amorphous form of InGaZnO4, O atom (neighbours Ga at 1.87 Å (which has 4 O), In at 2.12 Å (4 O), In at 2.13 Å (5 O); 2.5 Å from the defect) at an O vacancy (charge +1; the missing O was bonded to 3 In and 1 Zn; nearest metals In at 1.8 Å, Zn at 1.9 Å, In at 2.5 Å, In at 2.6 Å and Ga at 3.5 Å) by LAK on r2SCAN geometries (remark: not checked against measurements; a learned potential made the glass; this form is never the stable one in HSE06) => isotropic ¹⁷O hyperfine coupling -52.5 MHz, principal ¹⁷O hyperfine value (smallest in size) -40.1 MHz, principal ¹⁷O hyperfine value (middle in size) -40.8 MHz, principal ¹⁷O hyperfine value (largest in size) -76.7 MHz